Simulation summary

We ran r²SCAN with semicore states on an O atom (bonded to 1 In and 2 Zn at 1.82 to 2.06 Å) in low-density amorphous InGaZnO4 (4.75 g/cm³) (quenched, defect-free, sample ID 5) (remark: such values missed their lab check; a learned potential made the glass) and found that its electric quadrupole coupling constant C_Q of the O-17 nucleus is 3.64 MHz.